First-principles data

Formula; Space group; System; Theory; Result
Ru; -; -; HSE06; density of states within about 0.4 eV of the Fermi energy 0.647 states/eV per atom
RhPtAg; P2/c, no. 13; 2 + 2 superlattice; r²SCAN; "density of states within about 0.4 eV of the Fermi energy 1.133 states/eV per atom; Voigt–Reuss–Hill shear modulus 68.64 GPa; Young's modulus (Voigt–Reuss–Hill average) 184.7 GPa; Hill-averaged Poisson ratio 0.345; polycrystalline longitudinal sound velocity 4.448 km s⁻¹; polycrystalline shear wave velocity 2.162 km s⁻¹"
Y4PdPtAl2; Pmm2; 1 + 1 superlattice; LDA; density of states within about 0.4 eV of the Fermi energy 0.965 states/eV per atom
Ru2NiPt8Au; Pmm2, no. 25; 2 + 2 superlattice; PBEsol; "density of states within about 0.4 eV of the Fermi energy 1.480 states/eV per atom; spin polarization around the Fermi energy -6.88 %; largest local spin magnetic moment μ_spin 0.705 Bohr magnetons"
orthorhombic SrCuO2; -; -; PBEsol; density of states within about 0.4 eV of the Fermi energy 0.178 states/eV per atom
VRh; P4/mmm, no. 123; -; PBEsol; density of states within about 0.4 eV of the Fermi energy 1.082 states/eV per atom
ordered Al0.5Ga0.5; Amm2, no. 38; 3 + 3 superlattice; WC; density of states within about 0.4 eV of the Fermi energy 0.390 states/eV per atom
rocksalt VC; Fm-3m, no. 225; -; MS2; density of states within about 0.4 eV of the Fermi energy 0.544 states/eV per atom
MgIr2Sn2; Pmmn, no. 59; -; revTPSS; density of states within about 0.4 eV of the Fermi energy 0.401 states/eV per atom
PtAu5; P4/mmm; -; vdW-DF3-opt1; density of states within about 0.4 eV of the Fermi energy 0.391 states/eV per atom
PdZnO2; R-3m, no. 166; -; MS-B86bl; density of states within about 0.4 eV of the Fermi energy 0.606 states/eV per atom
ZrPdPtGe2; I-4m2, no. 119; -; PBEsol; density of states within about 0.4 eV of the Fermi energy 0.576 states/eV per atom